Q: What does DFT-PBEsol give for PbHgSe₂ [P4/mmm]?
A: The density of states within about 0.2 eV of the Fermi level is 0.329 states/eV per atom.

Q: What does r2SCAN+SOC give for Ti3Sn [Pm-3m] (+1.6% biaxial strain in the (001) plane) (remark: doubtful: the average over energy may be far from the value at the Fermi level itself, and can even change the other way)?
A: The density of states within about 0.2 eV of the Fermi level is 1.232 states/eV per atom.

Task: estimate the HISS+SOC result for Mg3La3NiPd2 [P-62m].
Answer: density of states within about 0.2 eV of the Fermi level 0.595 states/eV per atom

Task: estimate the WC result for Ti₃PO₂ [P3̄m1].
Answer: density of states within about 0.2 eV of the Fermi level 0.726 states/eV per atom

Task: estimate the PBEsol+SOC result for Sc₃CoIn₂ [P4/mmm] (at 15 GPa).
Answer: density of states within about 0.2 eV of the Fermi level 0.584 states/eV per atom and largest orbital moment on one atom, in size 0.021 μB

Task: estimate the DFT (LDA) result for In₂Si [Fm3̄m] (remark: doubtful).
Answer: density of states within about 0.2 eV of the Fermi level 0.214 states/eV per atom

Q: What does DFT-r2SCAN give for MoCr₃ [Cmcm]?
A: The density of states within about 0.2 eV of the Fermi level is 0.669 states/eV per atom.

Task: estimate the DFT-HSE06 result for CoNi₃GeSi₃ [R3] ((0001) biaxial strain, ε = +1.5%).
Answer: density of states within about 0.2 eV of the Fermi level 0.187 states/eV per atom, energy relative to the unstrained cell 4.938 meV/atom and mean in-plane stress, positive in tension 4.668 GPa